Simulation summary

| compound | case | theory | remark | result |
|---|---|---|---|---|
| clean GaN(10-10) surface | surface Ga atom (bonded to 3 N, and to O of the adsorbate; 0.1 Å below the adsorbate-free surface's top heavy atom) beside adsorbed atomic O, coverage 1.01 per nm² | HSE06 ΔSCF on r²SCAN+rVV10 geometries | its lab check passed, but had no case like this | Ga 2p3/2 CLS relative to the substrate component 0.54 eV |
| bare GaAs(110) | Ga atom (bonded to 3 C, and to As of the surface) of intact adsorbed GaEt3, coverage 0.74 per nm² | HSE06 ΔSCF on r²SCAN+rVV10 geometries | its lab check passed, but had no case like this; at best metastable, as a reacted form is lower | Ga 2p3/2 CLS relative to the substrate component -1.02 eV |
| hydroxyl-covered β-Ga2O3(010) slab with 5.8 terminal and 5.8 bridging OH per nm² of surface | Ga atom (in C2H6GaO; bonded to O and C, and to 2 O of the surface) of the adsorbed product of the step O-GaMe2* + N2O → O-GaMe(OMe)* + N2 (earlier: GaMe3 binds at O-H and loses Me as CH4), coverage 0.73 per nm² | r²SCAN ΔSCF on r²SCAN+rVV10 geometries | its lab check passed, but had no case like this; the product may have lower forms | Ga 2p3/2 CLS relative to the substrate component 0.56 eV; Ga 2p3/2 BE shift from the substrate line (initial-state part only) 0.56 eV; core-hole screening contribution to the Ga 2p3/2 BE shift relative to the substrate signal 0.00 eV |